{"compound": "InGa2AlP4 (indium gallium aluminum phosphide)", "space_group": "P-42m", "system": "(001)-plane biaxial strain: -0.5%", "method": "r2SCAN", "lattice constant a [Å]": 5.534, "unit-cell parameter c [Å]": 5.606, "density [g cm⁻³]": 3.919, "mean nearest-neighbour (NN) spacing [Å]": 2.391, "shortest In nearest-neighbour distance [Å]": 2.508, "longest In–neighbour distance in the first coordination sphere [Å]": 2.508}
{"compound": "HfZrTi2N4", "space_group": "Pmm2", "method": "r2SCAN", "lattice constant a [Å]": 3.056, "lattice parameter b [Å]": 5.285, "unit-cell parameter c [Å]": 5.295, "density [g cm⁻³]": 8.184, "mean nearest-neighbour (NN) spacing [Å]": 2.182}
{"compound": "SrMgGa4 intermetallic", "space_group": "P6/mmm", "method": "r2SCAN", "lattice constant a [Å]": 4.514, "unit-cell parameter c [Å]": 7.241, "density [g cm⁻³]": 5.079, "mean nearest-neighbour (NN) spacing [Å]": 2.800}
{"compound": "In4AlPAs4", "space_group": "Imm2", "system": "at 3 GPa", "method": "HSE06", "lattice constant a [Å]": 4.165, "lattice parameter b [Å]": 4.165, "unit-cell parameter c [Å]": 29.49, "density [g cm⁻³]": 5.302, "mean nearest-neighbour (NN) spacing [Å]": 2.532, "shortest In nearest-neighbour distance [Å]": 2.531}